First-principles data

beta-Si₃N₄ [No. 176], complex of a substitutional Mg impurity at the Si site and a vacant N site, charge 0, spin 1/2, on the N site with 3 Si at a mean 1.73 Å, about Cs symmetry, nucleus: Mg with 3 N at 1.93 to 1.94 Å, part of the defect, 3.2 Å from the atom with the most spin by DFT-HSE06 (remark: this charge is never the stable one; the isotropic part lacks core polarization) → ²⁵Mg HFC principal component A_ii (smallest in magnitude) -7.58 MHz, ²⁵Mg A-tensor eigenvalue ranked second by absolute value -7.67 MHz, largest-magnitude ²⁵Mg A-tensor eigenvalue -12.3 MHz
Mg1 O1, substitutional C impurity at the O site, charge +3, spin 1/2, about Cs symmetry, nucleus: Mg with 5 O at 1.96 to 2.15 Å and 1 C at 2.19 Å, 2.19 Å from the atom with the most spin, mean of 2 alike by DFT-HSE06 (remark: this charge is never the stable one; the isotropic part lacks core polarization) → ²⁵Mg HFC principal component A_ii (smallest in magnitude) 0.63 MHz, ²⁵Mg A-tensor eigenvalue ranked second by absolute value 0.85 MHz, largest-magnitude ²⁵Mg A-tensor eigenvalue -1.12 MHz
4H-SiC [P63mc], Mg on Si's site next to a vacancy of C, 4H polytype, charge +1, spin 1/2, on the hexagonal site of Si and the quasi-cubic site of C, about C1 symmetry, nucleus: Mg with 3 C at 2.08 to 2.21 Å, part of the defect, 2.21 Å from the atom with the most spin by DFT-HSE06 (remark: the isotropic part lacks core polarization) → ²⁵Mg HFC principal component A_ii (smallest in magnitude) 2.08 MHz, ²⁵Mg A-tensor eigenvalue ranked second by absolute value 12.1 MHz, largest-magnitude ²⁵Mg A-tensor eigenvalue 12.6 MHz
α-quartz SiO₂ [No. 154], complex of a substitutional Mg impurity at the Si site and a substitutional N impurity at the O site, charge 0, spin 1/2, about C1 symmetry, nucleus: Mg with 3 O at 1.84 to 2.30 Å and 1 N at 2.10 Å, part of the defect, 2.1 Å from the atom with the most spin by DFT-HSE06 (remark: the isotropic part lacks core polarization) → ²⁵Mg HFC principal component A_ii (smallest in magnitude) 1.88 MHz, ²⁵Mg A-tensor eigenvalue ranked second by absolute value 2.86 MHz, largest-magnitude ²⁵Mg A-tensor eigenvalue 2.95 MHz